Calculated properties

crystal  case  method  remark  result
the reaction chd* → cyclo[CH2CHCHCHCHCH]* + H* on Mo(110) precovered with 10.7 F per nm²  1.12 nm² cell, chd: 1,3-cyclohexadiene  harmonic transition-state theory on r²SCAN+rVV10//rev-vdW-DF2  the same calculation in rev-vdW-DF2 missed its lab check on clean surfaces' barriers; the layer rearranges into a higher form than its reference, and a lower one may exist; the layer has a lower arrangement that the search missed; may be too fast, as any rise to the separated fragments isn't counted  decadic logarithm of the forward rate coefficient in s⁻¹ at 200 °C 11.7; decadic logarithm of the forward rate coefficient in s⁻¹ at 300 °C 12.0; decadic logarithm of the forward rate coefficient in s⁻¹ at 400 °C 12.2
dissociation of adsorbed SiCl4 into adsorbed SiCl3 and Cl on the Si-terminated C54-TiSi2(111) surface precovered with 3.7 N(CH3)2/nm²  in-plane cell area 1.36 nm²  harmonic transition-state theory on r²SCAN+rVV10//rev-vdW-DF2  the same calculation in rev-vdW-DF2 missed its lab check on clean surfaces' barriers; the barrier may be too high, as the path starts above the reactants' lowest state; may be too fast, as any rise to the separated fragments isn't counted  decadic logarithm of the forward rate coefficient in s⁻¹ at 200 °C -1.8; decadic logarithm of the forward rate coefficient in s⁻¹ at 300 °C 0.8; decadic logarithm of the forward rate coefficient in s⁻¹ at 400 °C 2.6; log₁₀ of the reaction probability per gas-surface collision at 300 °C, without blocking by the layer -12.1
CH2N(a) → CH2(a) + N(a) on CoSi2(110)-Co/Si  -  harmonic transition-state theory on r²SCAN+rVV10//rev-vdW-DF2  the same calculation in rev-vdW-DF2 missed its lab check on barriers  decadic logarithm of the forward rate coefficient in s⁻¹ at 200 °C 0.8; decadic logarithm of the forward rate coefficient in s⁻¹ at 300 °C 2.9; decadic logarithm of the forward rate coefficient in s⁻¹ at 400 °C 4.4; log10 of the backward rate constant in site⁻¹ s⁻¹ at 300 °C and unit coverages -1.0
the reaction IrCl3* + B* → IrCl2* + BCl* on Ir(111) precovered with 21.3 B per nm²  1.03 nm² cell  harmonic transition-state theory on RPBE//rev-vdW-DF2  the surface itself rearranges; it may split as it lands; the saddle has no imaginary mode on a rigid slab; the layer rearranges into a higher form than its reference, and a lower one may exist; the search may have missed a lower arrangement of the layer; the barrier may be too low, as DFT didn't follow the whole path; may be too fast, as any rise to the separated fragments isn't counted  log10 of the forward rate constant in site⁻¹ s⁻¹ at 200 °C and unit coverages 13.0; log10 of the forward rate constant in site⁻¹ s⁻¹ at 300 °C and unit coverages 13.1; log10 of the forward rate constant in site⁻¹ s⁻¹ at 400 °C and unit coverages 13.1
reaction Al(CH3CH(CH2)CH3)2(iPr-amd)* → Al(CH3CH(CH2)CH3)(iPr-amd)* + CH3CH(CH2)CH3* on Al-terminated Ni2Al3(10-11)  iPr-amd: N,N'-diisopropylacetamidinate  harmonic transition-state theory on rev-vdW-DF2  this method missed its lab check on barriers  decadic logarithm of the forward rate coefficient in s⁻¹ at 200 °C 6.2; decadic logarithm of the forward rate coefficient in s⁻¹ at 300 °C 7.4; decadic logarithm of the forward rate coefficient in s⁻¹ at 400 °C 8.2; log10 of the backward rate constant in site⁻¹ s⁻¹ at 300 °C and unit coverages -4.8; log10 of the probability of reaction per surface impingement from the gas at 300 °C -0.6
reaction Cu(iPr-amd)* + H* → Cu* + HiPr-amd* on Al-terminated θ-CuAl2(001) precovered with 16.4 H per nm²  1.83 nm² cell, HiPr-amd: N,N'-diisopropylacetamidine, iPr-amd: N,N'-diisopropylacetamidinate  harmonic transition-state theory on r²SCAN+rVV10//rev-vdW-DF2  the same calculation in rev-vdW-DF2 missed its lab check on clean surfaces' barriers; the surface itself rearranges; the layer rearranges into a higher form than its reference, and a lower one may exist; the barrier may be too high, as the path starts above the reactants' lowest state; may include a further rebuilding of the surface; the barrier may be too low, as DFT didn't follow the whole path; may be too fast, as any rise to the separated fragments isn't counted  log10 of the forward rate constant in site⁻¹ s⁻¹ at 200 °C and unit coverages -8.7; log10 of the forward rate constant in site⁻¹ s⁻¹ at 300 °C and unit coverages -4.8; log10 of the forward rate constant in site⁻¹ s⁻¹ at 400 °C and unit coverages -2.1
reaction Ru(dmpd)2* + O* → Ru(CH3C(CH)CHC(CH2)CH3)(dmpd)* + OH* on Ru(0001)  dmpd: 2,4-dimethylpentadienyl  harmonic transition-state theory on rev-vdW-DF2  this method missed its lab check on barriers; a lower path, on which other bonds change too, may exist; the barrier may be far too high, as the path may not begin at the reactant's lowest pose  log10 of the forward rate constant in site⁻¹ s⁻¹ at 200 °C and unit coverages -1.6; log10 of the forward rate constant in site⁻¹ s⁻¹ at 300 °C and unit coverages 1.0; log10 of the forward rate constant in site⁻¹ s⁻¹ at 400 °C and unit coverages 2.8
surface reaction N2H4(ads) + I(ads) → NH2NH(ads) + HI(ads) on Hf/N-terminated HfN(100)  -  harmonic transition-state theory on r²SCAN+rVV10//rev-vdW-DF2  the same calculation in rev-vdW-DF2 missed its lab check on barriers; freeing the products takes more than this barrier; a lower minimum lies just before the saddle; probably too high; no saddle, and the path may rise further; a reactant or product has no intact minimum  log10 of the forward rate constant in site⁻¹ s⁻¹ at 200 °C and unit coverages -3.4; log10 of the forward rate constant in site⁻¹ s⁻¹ at 300 °C and unit coverages -0.3; log10 of the forward rate constant in site⁻¹ s⁻¹ at 400 °C and unit coverages 1.9
NH3(a) + I(a) → NH2(a) + HI(a) on NiAl(100) (Al-terminated)  -  harmonic transition-state theory on r²SCAN+rVV10//rev-vdW-DF2  the same calculation in rev-vdW-DF2 missed its lab check on barriers; no saddle, and the path may rise further  log10 of the forward rate constant in site⁻¹ s⁻¹ at 200 °C and unit coverages -7.9; log10 of the forward rate constant in site⁻¹ s⁻¹ at 300 °C and unit coverages -4.1; log10 of the forward rate constant in site⁻¹ s⁻¹ at 400 °C and unit coverages -1.4; log10 of the backward rate constant in site⁻¹ s⁻¹ at 300 °C and unit coverages 8.9
*RhCl(PF3)2 → *Rh(PF3)2 + *Cl on Rh(211) predosed with silicon to 4.5 atoms nm⁻²  in-plane cell area 1.78 nm²  harmonic transition-state theory on RPBE//rev-vdW-DF2  a bond is so stretched that an adsorbate may be little more than its pieces; it may split as it lands; the barrier may be far too high, as the path may not begin at the reactant's lowest pose; the barrier may be far too high, as the top wasn't joined to the reactant; no saddle, as the path falls straight to the products; may be too fast, as any rise to the separated fragments isn't counted  decadic logarithm of the forward rate coefficient in s⁻¹ at 200 °C 8.8; decadic logarithm of the forward rate coefficient in s⁻¹ at 300 °C 9.5; decadic logarithm of the forward rate coefficient in s⁻¹ at 400 °C 9.9
the reaction Al(C2H5)3Cl* → Al(C2H5)3* + Cl* on Al/Cu-terminated η2-CuAl(001) (axes b < c < a)  -  harmonic transition-state theory on rev-vdW-DF2  this method missed its lab check on barriers; only an estimate, as no saddle converged  decadic logarithm of the forward rate coefficient in s⁻¹ at 200 °C 5.0; decadic logarithm of the forward rate coefficient in s⁻¹ at 300 °C 6.4; decadic logarithm of the forward rate coefficient in s⁻¹ at 400 °C 7.4; log10 of the backward rate constant in site⁻¹ s⁻¹ at 300 °C and unit coverages 4.6
the reaction SiH3I* → SiH3* + I* on Ni/Si-terminated NiSi(010) (axes b < a < c)  -  harmonic transition-state theory on r²SCAN+rVV10//rev-vdW-DF2  the same calculation in rev-vdW-DF2 missed its lab check on barriers; it probably has a faster way to split  decadic logarithm of the forward rate coefficient in s⁻¹ at 200 °C 12.8; decadic logarithm of the forward rate coefficient in s⁻¹ at 300 °C 12.7; decadic logarithm of the forward rate coefficient in s⁻¹ at 400 °C 12.7; log10 of the probability of reaction per surface impingement from the gas at 300 °C 0.0
reaction Zr(CH3CH(CH2)CH3)Br3* → Zr(CH3C(CH2)CH3)Br3* + H* on Al-terminated D023-ZrAl3(110)  -  harmonic transition-state theory on r²SCAN+rVV10//rev-vdW-DF2  the same calculation in rev-vdW-DF2 missed its lab check on barriers; the barrier may be too low, as DFT didn't follow the whole path  decadic logarithm of the forward rate coefficient in s⁻¹ at 200 °C 8.4; decadic logarithm of the forward rate coefficient in s⁻¹ at 300 °C 9.2; decadic logarithm of the forward rate coefficient in s⁻¹ at 400 °C 9.8; log10 of the backward rate constant in site⁻¹ s⁻¹ at 300 °C and unit coverages 8.7
the reaction SiH2Cl2* → SiH2Cl* + Cl* on Si-terminated NiSi2(111) precovered with 15.6 Ni per nm²  1.15 nm² cell  harmonic transition-state theory on optB88-vdW//rev-vdW-DF2  the same calculation in rev-vdW-DF2 missed its lab check on clean surfaces' barriers; an adsorbed state may be short-lived; it may split as it lands  decadic logarithm of the forward rate coefficient in s⁻¹ at 200 °C 9.3; decadic logarithm of the forward rate coefficient in s⁻¹ at 300 °C 9.9; decadic logarithm of the forward rate coefficient in s⁻¹ at 400 °C 10.3
cleavage of hydrogen from surface-bound CH3O, with HCHO and H both staying adsorbed, on Mo5Si3(110) terminated by silicon  -  harmonic transition-state theory on optB88-vdW//rev-vdW-DF2  the same calculation in rev-vdW-DF2 missed its lab check on barriers  decadic logarithm of the forward rate coefficient in s⁻¹ at 200 °C -2.6; decadic logarithm of the forward rate coefficient in s⁻¹ at 300 °C 0.1; decadic logarithm of the forward rate coefficient in s⁻¹ at 400 °C 2.0; log10 of the backward rate constant in site⁻¹ s⁻¹ at 300 °C and unit coverages 0.4
loss of one H atom from adsorbed CH3CH2I to the W(110) surface, leaving CH3CHI* and H*  -  harmonic transition-state theory on optB88-vdW//rev-vdW-DF2  the same calculation in rev-vdW-DF2 missed its lab check on barriers; the path may rise further; only an estimate, as no saddle converged; a reactant or product has no intact minimum; further bonds break past the saddle  decadic logarithm of the forward rate coefficient in s⁻¹ at 200 °C 10.7; decadic logarithm of the forward rate coefficient in s⁻¹ at 300 °C 10.9; decadic logarithm of the forward rate coefficient in s⁻¹ at 400 °C 11.0; log10 of the probability of reaction per surface impingement from the gas at 300 °C 0.0
SiH2F2* scission to SiH2F* + F* on Si-terminated ZrSi2 (021) (axis convention c < a < b)  -  harmonic transition-state theory on r²SCAN+rVV10//rev-vdW-DF2  the same calculation in rev-vdW-DF2 missed its lab check on barriers; DFT didn't follow the whole path  decadic logarithm of the forward rate coefficient in s⁻¹ at 200 °C 8.6; decadic logarithm of the forward rate coefficient in s⁻¹ at 300 °C 9.1; decadic logarithm of the forward rate coefficient in s⁻¹ at 400 °C 9.5; log10 of the backward rate constant in site⁻¹ s⁻¹ at 300 °C and unit coverages 1.1; log10 of the probability of reaction per surface impingement from the gas at 300 °C -3.8
reaction SiH2I2* → SiH2I* + I* on Si-terminated IrSi(011) (axes b < a < c) precovered with 4.4 PF3 per nm²  in-plane cell area 1.57 nm²  harmonic transition-state theory on r²SCAN+rVV10//rev-vdW-DF2  the same calculation in rev-vdW-DF2 missed its lab check on clean surfaces' barriers  decadic logarithm of the forward rate coefficient in s⁻¹ at 200 °C -0.7; decadic logarithm of the forward rate coefficient in s⁻¹ at 300 °C 1.4; decadic logarithm of the forward rate coefficient in s⁻¹ at 400 °C 2.9; log₁₀ of the reaction probability per gas-surface collision at 300 °C, without blocking by the layer -12.2
dissociation of adsorbed SiHCl into adsorbed SiCl and H on Mo/Si-terminated tetragonal MoSi2(110)  -  harmonic transition-state theory on r²SCAN+rVV10//rev-vdW-DF2  the same calculation in rev-vdW-DF2 missed its lab check on barriers; no saddle was found on the path  decadic logarithm of the forward rate coefficient in s⁻¹ at 200 °C 12.8; decadic logarithm of the forward rate coefficient in s⁻¹ at 300 °C 13.1; decadic logarithm of the forward rate coefficient in s⁻¹ at 400 °C 13.1; log10 of the backward rate constant in site⁻¹ s⁻¹ at 300 °C and unit coverages 13.1
reaction SiH3Cl* → SiH2Cl* + H* on Si-terminated PtSi(011) (axes b < a < c) precovered with 3.8 CH3 per nm²  in-plane cell area 1.58 nm²  harmonic transition-state theory on rev-vdW-DF2  this method missed its lab check on clean surfaces' barriers  decadic logarithm of the forward rate coefficient in s⁻¹ at 200 °C 9.7; decadic logarithm of the forward rate coefficient in s⁻¹ at 300 °C 10.0; decadic logarithm of the forward rate coefficient in s⁻¹ at 400 °C 10.2; log10 of the backward rate constant in site⁻¹ s⁻¹ at 300 °C and unit coverages -0.1
the reaction cyclo[CH2CH2CH2CH2CH2]* → cyclo[CH2CH2CH2CH2CH]* + H* on Pt(111)  -  harmonic transition-state theory on rev-vdW-DF2  this method missed its lab check on barriers  decadic logarithm of the forward rate coefficient in s⁻¹ at 200 °C 6.7; decadic logarithm of the forward rate coefficient in s⁻¹ at 300 °C 7.8; decadic logarithm of the forward rate coefficient in s⁻¹ at 400 °C 8.6; log10 of the backward rate constant in site⁻¹ s⁻¹ at 300 °C and unit coverages 6.1; log10 of the probability of reaction per surface impingement from the gas at 300 °C -2.6
CH3CH2CH2CH2* → CH3CH2CH2CH* + H* on the Sc/Si-terminated ScSi(010) surface (lattice constants c < a < b)  -  harmonic transition-state theory on r²SCAN+rVV10//rev-vdW-DF2  the same calculation in rev-vdW-DF2 missed its lab check on barriers  decadic logarithm of the forward rate coefficient in s⁻¹ at 200 °C -4.5; decadic logarithm of the forward rate coefficient in s⁻¹ at 300 °C -1.5; decadic logarithm of the forward rate coefficient in s⁻¹ at 400 °C 0.7; log10 of the backward rate constant in site⁻¹ s⁻¹ at 300 °C and unit coverages 4.2
reaction SiHCl3* → SiCl3* + H* on Ru/Si-terminated CsCl-type RuSi(110) with 16.5 Ru per nm² preadsorbed  in-plane cell area 0.97 nm²  harmonic transition-state theory on RPBE//rev-vdW-DF2  the program warned about an electronic state; an adsorbed state may be short-lived; it may split as it lands; the saddle is mainly another motion than the bond's breaking; may be too fast, as any rise to the separated fragments isn't counted; the reactant is unbound in this method, so this means little  decadic logarithm of the forward rate coefficient in s⁻¹ at 200 °C 13.0; decadic logarithm of the forward rate coefficient in s⁻¹ at 300 °C 12.9; decadic logarithm of the forward rate coefficient in s⁻¹ at 400 °C 12.8
dissociation of adsorbed SiCl3OH into adsorbed SiCl3 and OH on Si-terminated Mo3Si(110) with 11.8 preadsorbed O atoms per nm²  in-plane cell area 1.35 nm²  harmonic transition-state theory on optB88-vdW//rev-vdW-DF2  the same calculation in rev-vdW-DF2 missed its lab check on clean surfaces' barriers; the surface itself rearranges; it may split as it lands; the layer has a lower arrangement that the search missed; only an estimate, as no saddle converged  decadic logarithm of the forward rate coefficient in s⁻¹ at 200 °C -7.5; decadic logarithm of the forward rate coefficient in s⁻¹ at 300 °C -3.9; decadic logarithm of the forward rate coefficient in s⁻¹ at 400 °C -1.3